Simulation summary

[transition-state theory on optB88-vdW//r2SCAN+rVV10] clean W(110) surface, reaction Hf(NMe2)4 → C8H23HfN4* + H* (by C-H scission; Hf(NMe2)4 = tetrakis(dimethylamido)hafnium) at a full inhibitor layer of 3-hexyne (bound by hexyne → C6H9* + ½ H2; 3.4 per nm²), less one molecule per cell,, 1.48 nm² slab cell, gas phase at 10 Pa (remark: not checked against measurements; assumes that the H is carried off; with estimated vibrations): log10 of the net rate per site in s⁻¹, ignoring competing reactions (150 °C) = -3.7, log10 of the net rate per site in s⁻¹, ignoring competing reactions (250 °C) = -4.3, log10 of the net rate per site in s⁻¹, ignoring competing reactions (350 °C) = -4.7